Simulation summary

Lu7YO12 (I212121) / r2SCAN / F_vib including zero-point energy at 50 K 58 meV per atom / F_vib including zero-point energy at 100 K 56 meV per atom / F_vib including zero-point energy at 200 K 46 meV per atom / F_vib including zero-point energy at 298 K 27 meV per atom / F_vib including zero-point energy at 600 K -67 meV per atom / F_vib including zero-point energy at 1000 K -249 meV per atom
MgZr(PO4)2·4H2O (P-1) / r2SCAN / F_vib including zero-point energy at 50 K 162 meV per atom / F_vib including zero-point energy at 100 K 161 meV per atom / F_vib including zero-point energy at 200 K 155 meV per atom / F_vib including zero-point energy at 298 K 144 meV per atom / F_vib including zero-point energy at 600 K 82 meV per atom / F_vib including zero-point energy at 1000 K -44 meV per atom